First-principles data

* monoclinic Cr3Ge2Mo2V (C2): r2SCAN meta-GGA cell volume per atom 13.1 A^3/atom
* monoclinic CdMgO6Zn4 (Cm): GGA-PBEsol average electron effective mass 0.15 m_e
* orthorhombic CdMgTe5Zn3 (Imm2), (100) slab, 6.6-Å-thick slab: r2SCAN meta-GGA IP 5.43 eV
* tetragonal lanthanum vanadate (I41/a), (001) slab, 8.9-Å-thick slab: r2SCAN+D3(BJ)-ATM IP 7.07 eV
* Pd4As (P-421c): WC (remark: doubtful: it includes the strain energy of another functional's geometry) formation energy per atom -0.27 eV/atom
* monoclinic AuCuRb2Te2 (C2/m), (100) slab, 8.0-Å-thick slab: DFT-LDA (remark: doubtful: it includes the strain energy of another functional's geometry) surface energy σ 0.10 J m-2
* orthorhombic FeIrTa5V (Pmm2): r2SCAN+rVV10 computed bandgap energy 0.00 eV
* tetragonal CaLaSe2 (I41/amd), (001) slab, 17.8-Å-thick slab: GGA-PBEsol (remark: doubtful) work function φ 2.46 eV
* Pt4S3Se5, N substituting for Se (site 4 of 5) in a sheet, 20% N: GGA-PBEsol (remark: doubtful) work function φ 5.04 eV
* tetragonal AlCuV2 (P4/mmm), neutral Cu_V defect, 32 atoms per supercell: r2SCAN+D3(BJ)-ATM electronic density of states near the Fermi level (within about 0.4 eV) 0.721 states/eV per atom
* trigonal NaO9Sr2Ta3 (P-3m1), neutral V_Ta defect (site 1 of 2), vs. pure elements, 30 atoms/cell: SevenNet-0 (machine-learned potential) E_form 4.10 eV
* tetragonal Ag2AsS4Zn (I-4), Ge_As defect, 1 out of 4: GGA-PBEsol electronic density of states near the Fermi level (within about 0.4 eV) 0.234 states/eV per atom
* trigonal Ga3InS2Se2 (P-3m1), Ge_Ga defect (next to 1 Ga and 3 Se), 1 out of 18: rVV10 (remark: doubtful) total spin magnetic moment of the cell 0.249 μB, max. atomic spin moment ms 0.031 μB
* hexagonal CoGaU (P-62m): GGA-PBEsol electronic density of states near the Fermi level (within about 0.4 eV) 1.494 states/eV per atom, spin polarization near EF 40.30 %, max. atomic spin moment ms 1.031 μB
* TiPd, (010) film, about 11 Å thick (on the ordered crystal's own axes), with Au for the outermost Pd: BEEF-vdW work function φ 4.69 eV
* monoclinic AlAs5Ga3In3P2 (Cm): HSE06 hybrid DFT S-wave velocity of the polycrystalline material 2.851 km s⁻¹, Debye characteristic temperature from elastic data 325.0 K
* 6H-silicon carbide (P63mc), Fe_Si defect (site 3 of 3), 1 out of 24: HSE06 hybrid DFT computed width of the largest electronic gap close to EF 2.393 eV, computed energy separation between the highest filled and lowest empty states 2.393 eV [experimental value: undoped SiC (6H, P63mc): band gap = 3.0 eV (298 K)]
* TaW3Se7Te (P3m1): rVV10 elastic constant C44 12.77 GPa, isotropic Poisson ratio (VRH) 0.261
* monoclinic lanthanum oxide (C2/m), N_O defect (6-fold site), (11-20)-oriented, in-plane biaxial strain of -1%, 1 of 18 sites doped: HSE06@PBE (remark: doubtful) total spin magnetic moment of the cell 1 μB
* rhombohedral CdPb3S2Se2 (R-3m), (11-20) slab, 10.4-Å-thick slab: r2SCAN meta-GGA conduction band minimum below the vacuum level 4.00 eV
* tetragonal AlY8 (I4/mmm): r2SCAN meta-GGA cell length a 10.78 Å, unit-cell parameter c 4.782 Å, density ρ 4.412 g/cm^3, mean NN distance 3.429 Å, min. internuclear distance 3.383 Å
* BeZn7Te8 (Amm2), Al substituting for Zn (site 1 of 4), 1 in 14: GGA-PBEsol ΔE_sub 1.27 eV
* trigonal Nb2S8SnZr (P3m1), Pb_Sn defect, 1 out of 4: PET-MAD-S 1.6 (machine-learned potential) (remark: doubtful: it includes the strain energy of another functional's geometry) ΔE_sub 1.44 eV
* tetragonal IrNi3 (P4/mmm), (110) slab, 9.2-Å-thick slab: DFT-LDA net magnetic moment μ 0.43 Bohr magnetons per atom